First-principles data

half-Heusler RhTiSb(110) surface (space group #216), 8.6 Å thin film / DFT (LDA) (remark: doubtful: it includes the strain energy of another functional's geometry) / surface energy per unit area 1.88 J/m²
BaPd2SnSb (space group P21/m), (010) surface, 9.3 Å film / DFT-HSE06 (remark: doubtful: it includes the strain energy of another functional's geometry) / surface energy per unit area 0.77 J/m²
Cu2LiKBr4(001) surface (space group #23), 8.3 Å thin film / DFT (LDA) (remark: doubtful: it includes the strain energy of another functional's geometry) / surface energy per unit area 0.26 J/m²
La4SSe5 (space group Immm), (100) surface, 4.3 Å film / DFT-PBEsol / surface energy per unit area 0.62 J/m²